When tetragonal ordered Ta0.75Nb1.25Mo (space group I4/mmm) is calculated with PBEsol, the E_f is -0.1 eV atom⁻¹. We ran r²SCAN on orthorhombic Cs2 O5 P2 S1 (space group Imm2) ((001) biaxial strain, ε = -1%) and found that its softest optical mode frequency at q = 0 (negative if unstable) is -30.83 cm-1, its relative permittivity εr (electronic contribution, averaged over directions) is 2.334 and its n∞ (orientational average) is 1.528.